{"compound": "SrInAlTeSe3", "space_group": "Aem2", "method": "r2SCAN", "length of lattice vector a [Å]": 6.700, "lattice constant b [Å]": 11.29, "c-axis lattice parameter [Å]": 11.38, "crystallographic density Dx [g cm⁻³]": 4.581, "mean distance to the closest neighbouring atom [Å]": 2.598}
{"compound": "BeAl2SiN4", "space_group": "I-42m", "method": "r2SCAN", "length of lattice vector a [Å]": 4.221, "c-axis lattice parameter [Å]": 8.444, "crystallographic density Dx [g cm⁻³]": 3.247, "mean distance to the closest neighbouring atom [Å]": 1.793}